Computed values

At the r2SCAN+rVV10 level, one Ca atom on free-standing monolayer InSe with one Se vacancy in the upper face (at the transition state for passing through) shows an E_def(sheet) of 2.93 eV. According to r2SCAN+rVV10, one Sr atom on free-standing monolayer 1H-MoSe2 with one Se vacancy in the upper face (at the transition state for passing through) has an E_def(sheet) of 5.95 eV. According to r2SCAN+rVV10, Ir/1T-TiS2 monolayer with one upper-face S monovacancy (one Ir atom, no substrate) (activated state for permeation through the membrane) has an E_def(sheet) of 2.35 eV. According to r2SCAN+rVV10, atomic neon (one atom) on free-standing single-layer graphene with one V_C defect (transition-state structure for through-plane transport) (remark: a lower path may be missing) has a sheet distortion energy ΔE_dist of 3.49 eV, a total magnetization of 2 Bohr magnetons, a largest opposing on-site moment, absolute value inside the PAW augmentation sphere of 0.21 Bohr magnetons and a maximum local moment magnitude, PAW-sphere integrated of 0.63 Bohr magnetons.